* ZrTiPb2 (space group Pmma), +2% uniaxial strain along [100]: LDA density of states within about 0.2 eV of the Fermi level 0.551 states/eV per atom, energy relative to the unstrained cell 1.938 meV/atom, uniaxial stress, positive in tension 1.438 GPa